LDA run on TaZnAl2 (P4/mmm), molybdenum incorporated on the tantalum sublattice, sublattice concentration 1/8 (remark: doubtful: it includes the strain energy of another functional's geometry) finished: substitution energy E_sub = 0.3 eV
r²SCAN run on Ti3Se2 (I4/mmm), Te substituting for Se, 1 in 10 (remark: doubtful: it includes the strain energy of another functional's geometry) finished: substitution energy E_sub = 1.1 eV
r2SCAN+rVV10 run on Ta2VO6 (P42/mnm), Sn substituting for V, 1 in 4 (remark: not the ground state) finished: substitution energy E_sub = 4.1 eV
HSE06 run on 2H delafossite CuAlO2, phosphorus incorporated on the copper sublattice, sublattice concentration 1/8 (remark: doubtful: it includes the strain energy of another functional's geometry) finished: substitution energy E_sub = 1.8 eV
rMS-RPBEl run on Sn3PtS5Te3 (Cm), bismuth incorporated on the tin sublattice (site 1 of 3), sublattice concentration 1/6 (remark: doubtful: it includes the strain energy of another functional's geometry) finished: substitution energy E_sub = 0.8 eV
HSE06 run on Ti2IrNiCu2Al2 (P-4m2), Zn substituting for Cu (site 1 of 2), 1 in 8 (remark: doubtful: it includes the strain energy of another functional's geometry) finished: substitution energy E_sub = 0.1 eV
HSE06 run on Zr2MoRh (P4/mmm), niobium incorporated on the molybdenum sublattice, sublattice concentration 1/8 (remark: doubtful: it includes the strain energy of another functional's geometry) finished: substitution energy E_sub = 0.2 eV
PBEsol run on La2Cu4AlSn3 (C222), indium incorporated on the tin sublattice (4-fold site), sublattice concentration 1/9 finished: substitution energy E_sub = 0.4 eV
r2SCAN+rVV10 run on K2ScBiTe4 (P2/m), lead incorporated on the bismuth sublattice, sublattice concentration 1/4 finished: substitution energy E_sub = 0.4 eV
PBEsol run on BiGaO2S (P4mm), arsenic incorporated on the sulfur sublattice, sublattice concentration 1/6 finished: substitution energy E_sub = 2.5 eV
PBEsol run on CoNi3CuAl5 (P4mm), gold incorporated on the nickel sublattice (site 1 of 3), sublattice concentration 1/12 finished: substitution energy E_sub = 0.9 eV
r²SCAN run on Y2AgZn4Al3 (C222), cadmium incorporated on the zinc sublattice (site 2 of 3), sublattice concentration 1/12 finished: substitution energy E_sub = 0.4 eV
SevenNet-l3i5 (machine-learned potential) run on ZrAuGe2 (P4/nmm), silicon incorporated on the germanium sublattice (next to 4 Ge and 4 Zr), sublattice concentration 1/16 finished: substitution energy E_sub = 0.1 eV
SevenNet-0 (machine-learned potential) run on Cd2Hg4Se3Te3 (Cm), In substituting for Hg (next to 2 Se and 2 Te), 1 in 12 finished: substitution energy E_sub = -0.7 eV
r2SCAN+rVV10 run on Zr3Ir4 (R-3), Pt substituting for Ir (14-fold site), 1 in 16 (remark: doubtful: it includes the strain energy of another functional's geometry) finished: substitution energy E_sub = -0.6 eV
r2SCAN+SOC run on SrAu2Ag2 (I4/mmm), indium incorporated on the silver sublattice, sublattice concentration 1/10 (remark: doubtful: it includes the strain energy of another functional's geometry) finished: substitution energy E_sub = -0.5 eV
r2SCAN+SOC run on ordered Hf0.25Zr0.75Sb0.5P0.5 (P3m1), selenium incorporated on the phosphorus sublattice (next to 3 Hf and 3 Zr), sublattice concentration 1/8 (remark: doubtful: it includes the strain energy of another functional's geometry) finished: substitution energy E_sub = 0.7 eV
PBEsol run on MgTiPt6 (P4/mmm), niobium incorporated on the titanium sublattice, sublattice concentration 1/4 finished: substitution energy E_sub = 0.7 eV
MACE-MPA-0 (machine-learned potential) run on MgAuIn (F-43m), Cd substituting for In, 1 in 16 finished: substitution energy E_sub = 0.2 eV
SOGGA run on ordered Sn0.4Ge0.6 (C2), antimony incorporated on the tin sublattice (next to 2 Ge and 2 Sn), sublattice concentration 1/12 (remark: doubtful: it includes the strain energy of another functional's geometry) finished: substitution energy E_sub = 0.6 eV
r2SCAN+SOC run on YGaAl2 (P4/mmm), silicon incorporated on the aluminum sublattice, sublattice concentration 1/16 (remark: doubtful: it includes the strain energy of another functional's geometry) finished: substitution energy E_sub = 0.4 eV
r²SCAN run on La2Ir4CuP3 (P-4m2), antimony incorporated on the phosphorus sublattice (5-fold site), sublattice concentration 1/9 finished: substitution energy E_sub = 1.1 eV
r²SCAN run on tetragonal scheelite BiVO4 (I41/a), Ag substituting for Bi, 1 in 4 finished: substitution energy E_sub = 5.0 eV
r²SCAN run on Sr2YAg2 (P4/mbm), In substituting for Ag, 1 in 12 finished: substitution energy E_sub = -0.5 eV
rev-vdW-DF2 run on B2 VRu, rhenium incorporated on the vanadium sublattice, sublattice concentration 1/16 (remark: doubtful: it includes the strain energy of another functional's geometry) finished: substitution energy E_sub = 0.9 eV
PET-OMat-S (machine-learned potential) run on Ag2CuVTe4 (P-42m), cobalt incorporated on the copper sublattice, sublattice concentration 1/4 finished: substitution energy E_sub = 0.3 eV
PET-OMAD-S (machine-learned potential) run on MgTi2Sn (P4/mmm), lead incorporated on the magnesium sublattice, sublattice concentration 1/8 finished: substitution energy E_sub = 0.3 eV
HSE06 run on Y6RuIn2 (P31m), zirconium incorporated on the yttrium sublattice (14-fold site), sublattice concentration 1/18 (remark: doubtful: it includes the strain energy of another functional's geometry) finished: substitution energy E_sub = 0.0 eV
LDA run on ordered Ge0.5SiSn0.5C (Pmm2), boron incorporated on the carbon sublattice (next to 4 Si), sublattice concentration 1/8 (remark: doubtful: it includes the strain energy of another functional's geometry) finished: substitution energy E_sub = 0.3 eV
SG4 run on AlB2-type YB2, cadmium incorporated on the yttrium sublattice, sublattice concentration 1/8 (remark: doubtful: it includes the strain energy of another functional's geometry) finished: substitution energy E_sub = 2.9 eV
r²SCAN run on Ag2ZnAsS4 (I-4), germanium incorporated on the arsenic sublattice, sublattice concentration 1/4 (remark: doubtful: the cells may differ in a second way, such as a distortion that only some of them made, so their differences needn't come from the stated change) finished: substitution energy E_sub = -1.9 eV
HSE06 run on MnGa2S3Te (P1), Zn substituting for Ga (site 1 of 2), 1 in 10 finished: substitution energy E_sub = 1.0 eV